DFT results

According to RPBE//r2SCAN+rVV10, the reaction In* + F* + H2O(g) → In(OH)* + HF(g) at a top In atom (originally bonded to 3 O and 3 F) on bixbyite-structure In2O3(111) fluorinated to 3.4 F per nm² (1.78 nm^2 surface supercell) (remark: not checked against measurements) has a ΔE_rxn for the ligand-uptake step of 0.21 eV. According to HSE06-D3(BJ)//r2SCAN+rVV10, the reaction Hf(acnac)2* + F* + Hacnac(g) → Hf(acnac)3* + HF(g) (acnac = 4-iminopent-2-en-2-olate) at a top Hf atom (originally bonded to 6 F; already out on the surface, 6.3 Å from its lattice site) on fluorinated monoclinic HfO2(-111), with 18.3 F per nm² (in a rebuilt form of the surface, 1.31 nm² cell) (remark: not checked against measurements; crowded by its periodic images; includes a rearrangement of the surface; the surface has many rebuilt forms, and lower ones may exist; the surface is metastable, as it has a lower form) has a ΔE_rxn for the ligand-uptake step of 0.47 eV. At the ωB97M-V//r2SCAN+rVV10 level, the reaction Hf(OCH3)2* + F* + Si(CH3)3(OCH3)(g) → Hf(OCH3)3* + SiF(CH3)3(g) at a top Hf atom (originally bonded to 6 F) on (-111) surface of HfF4 (1.78 nm^2 surface supercell) (remark: not checked against measurements; a state may be metastable) shows a ΔE_rxn for the ligand-uptake step of -0.24 eV. At the r2SCAN+rVV10 level, the reaction HfI3* + F* + HI(g) → HfI4* + HF(g) at a top Hf atom (originally bonded to 6 F) on a-HfOF2 (1.39 nm^2 surface supercell) (remark: not checked against measurements; a state may be metastable; one site of one small amorphous model) shows a ΔE_rxn for the ligand-uptake step of 0.78 eV. According to r2SCAN+rVV10, the reaction Ga* + F* + C2H6(g) → Ga(C2H5)* + HF(g) at a top Ga atom (originally bonded to 6 F) on GaF3 (01-12) facet at its site of sixfold coordination (2.01 nm^2 surface supercell) (remark: not checked against measurements; a state may be metastable) has a ΔE_rxn for the ligand-uptake step of 0.77 eV. According to RPBE//r2SCAN+rVV10, the reaction Zr(CF3COO)2* + F* + CF3COOH(g) → Zr(CF3COO)3* + HF(g) at the added Zr atom (originally bonded to 6 F) on β-ZrF4(100) with one added ZrF4 unit (1.54 nm² cell) (remark: not checked against measurements) has a ΔE_rxn for the ligand-uptake step of 0.24 eV. At the HSE06-D3(BJ)//r2SCAN+rVV10 level, the reaction CoCl2(PMe3)* + PMe3(g) → CoCl2(PMe3)2* at a top Co atom (originally bonded to 5 O) on unpassivated CoO(100) surface (1.42 nm^2 surface supercell) (remark: not checked against measurements; includes a rearrangement of the surface) shows a ΔE_rxn for the ligand-uptake step of -0.71 eV. According to ωB97M-V//r2SCAN+rVV10, the reaction MgCl2* + NMe3(g) → MgCl2(NMe3)* at a top Mg atom (originally bonded to 5 O) on bare MgO(100) (1.41 nm² cell) (remark: not checked against measurements; a state may be metastable) has a ΔE_rxn for the ligand-uptake step of -0.84 eV. At the RPBE//r2SCAN+rVV10 level, the reaction Y(CH3COO)2* + CH3COOH(g) → Y(CH3COO)3* + H* (on O) at a top Y atom (originally bonded to 5 O) on clean Y2O3(111) slab with the bixbyite structure (1.94 nm^2 surface supercell) (remark: not checked against measurements; a state may be metastable) shows a ΔE_rxn for the ligand-uptake step of -1.54 eV. At the HSE06-D3(BJ)//r2SCAN+rVV10 level, the reaction Mg(Me2amd)* + F* + H(Me2amd)(g) → Mg(Me2amd)2* + HF(g) (Me2amd = N,N'-dimethylacetamidinate) at a top Mg atom (originally bonded to 5 F) on MgF2(110) (1.58 nm² cell) (remark: not checked against measurements; a state may be metastable; crowded by its periodic images) shows a ΔE_rxn for the ligand-uptake step of 1.81 eV. At the RPBE//r2SCAN+rVV10 level, the reaction Sn(SCH3)* + F* + CH3SH(g) → Sn(SCH3)2* + HF(g) at a top Sn atom (originally bonded to 5 O and 1 F) on fluorinated rutile SnO2(110) (9.3 F/nm²) (1.29 nm^2 surface supercell) (remark: not checked against measurements; a state may be metastable; a structure isn't fully relaxed; its electronic state is in doubt; sensitive to the slab's thickness) shows a ΔE_rxn for the ligand-uptake step of 1.20 eV. At the HSE06-D3(BJ)//r2SCAN+rVV10 level, the reaction Al(OH)2* + F* + H2O(g) → Al(OH)3* + HF(g) at the added Al atom (originally bonded to 5 F) on α-AlF3 (01-12) surface with one additional AlF3 unit on it (1.92 nm^2 surface supercell) (remark: not checked against measurements; a state is an ion pair, not a neutral adsorbed molecule) shows a ΔE_rxn for the ligand-uptake step of 0.07 eV. According to HSE06-D3(BJ)//r2SCAN+rVV10, the reaction Ti(tfac)3* + Htfac(g) → Ti(tfac)4* + H* (on O) (tfac = trifluoroacetylacetonate) at a top Ti atom (originally bonded to 5 O) on bare r-TiO2(110) (r = rutile) (1.15 nm^2 surface supercell) (remark: not checked against measurements; a state may be metastable; crowded by its periodic images; sensitive to the slab's thickness) has a ΔE_rxn for the ligand-uptake step of -0.72 eV. At the RPBE//r2SCAN+rVV10 level, the reaction Sr* + en(g) → Sr(en)* (en = ethylenediamine) at a top Sr atom (originally bonded to 7 F) on (111) surface of SrF2 (1.29 nm^2 surface supercell) (remark: not checked against measurements) shows a ΔE_rxn for the ligand-uptake step of -0.16 eV. According to RPBE//r2SCAN+rVV10, the reaction AlCl3* + N2H4(g) → AlCl3(N2H4)* at a top Al atom (originally bonded to 3 O) on bare (0001) face of alpha-phase Al2O3 (1.37 nm^2 surface supercell) (remark: not checked against measurements; a state may be metastable) has a ΔE_rxn for the ligand-uptake step of 1.60 eV. According to rev-vdW-DF2//r2SCAN+rVV10, the reaction Sc(OiPr)* + F* + iPrOH(g) → Sc(OiPr)2* + HF(g) at a top Sc atom (originally bonded to 5 F) on ScF3(100) (5-fold-coordinated site) (1.62 nm^2 surface supercell) (remark: not checked against measurements; a state may be metastable; includes a rearrangement of the surface) has a ΔE_rxn for the ligand-uptake step of 0.53 eV. At the HSE06-D3(BJ)//r2SCAN+rVV10 level, the reaction La* + Cl* + H2(g) → LaH* + HCl(g) at a top La atom (originally bonded to 8 Cl) on (10-10) surface of LaCl3 (1.96 nm^2 surface supercell) (remark: not checked against measurements) shows a ΔE_rxn for the ligand-uptake step of 2.27 eV. At the ωB97M-V//r2SCAN+rVV10 level, the reaction Si(CH3COO)* + CH3COOH(g) → Si(CH3COO)2* + H* (on O) at a top Si atom (originally bonded to 4 O) on a-SiO2 with 1.4 free OH/nm² (1.45 nm^2 surface supercell) (remark: not checked against measurements; a state may be metastable; another Si also takes a fifth neighbour, which the equation doesn't show; one patch of a glass that a learned potential made; the site is in a strained three-membered ring; the surface is metastable, as it has a lower form) shows a ΔE_rxn for the ligand-uptake step of -0.72 eV. According to RPBE//r2SCAN+rVV10, the reaction MnBr* + Cl* + HBr(g) → MnBr2* + HCl(g) at a top Mn atom (originally bonded to 5 Cl) on (10-14) surface of MnCl2 (1.58 nm^2 surface supercell) (remark: not checked against measurements) has a ΔE_rxn for the ligand-uptake step of -0.05 eV. At the RPBE//r2SCAN+rVV10 level, the reaction Pd* + THF(g) → Pd(THF)* at a top Pd atom (originally bonded to 4 Cl) on α-PdCl2(110) (1.55 nm² cell) (remark: not checked against measurements; a state may be metastable) shows a ΔE_rxn for the ligand-uptake step of 0.57 eV. According to r2SCAN+rVV10, the reaction Ga(CF3COO)* + Cl* + CF3COOH(g) → Ga(CF3COO)2* + HCl(g) at a top Ga atom (originally bonded to 3 N and 2 Cl) on GaN (0001) slab carrying 0.75 Cl per top Ga (1.05 nm^2 surface supercell) (remark: not checked against measurements; a state may be metastable; the polar slab has an unscreened field) has a ΔE_rxn for the ligand-uptake step of 3.34 eV. According to rev-vdW-DF2//r2SCAN+rVV10, the reaction Y* + F* + SiCl4(g) → YCl* + SiFCl3(g) at the added Y atom (originally bonded to 6 F) on YF3(010) with a single YF3 unit added (1.66 nm^2 surface supercell) (remark: not checked against measurements) has a ΔE_rxn for the ligand-uptake step of -0.37 eV. At the HSE06-D3(BJ)//r2SCAN+rVV10 level, the reaction Hf(C2H5)3* + F* + C2H6(g) → Hf(C2H5)4* + HF(g) at a top Hf atom (originally bonded to 6 F) on a-HfF4 (1.39 nm^2 surface supercell) (remark: not checked against measurements; one site of one small amorphous model) shows a ΔE_rxn for the ligand-uptake step of 3.51 eV. According to ωB97M-V//r2SCAN+rVV10, the reaction GaCl3(PEt3)* + PEt3(g) → GaCl3(PEt3)2* at a top Ga atom (originally bonded to 3 O) on clean (010) facet of β-Ga2O3 (1.37 nm^2 surface supercell) (remark: not checked against measurements; a state may be metastable; crowded by its periodic images; the surface is metastable, as it has a lower form) has a ΔE_rxn for the ligand-uptake step of -0.51 eV. According to HSE06-D3(BJ)//r2SCAN+rVV10, the reaction SnBr* + F* + HBr(g) → SnBr2* + HF(g) at a top Sn atom (originally bonded to 6 F) on (001) surface of SnF4 (1.65 nm^2 surface supercell) (remark: not checked against measurements; a state may be metastable) has a ΔE_rxn for the ligand-uptake step of 0.42 eV.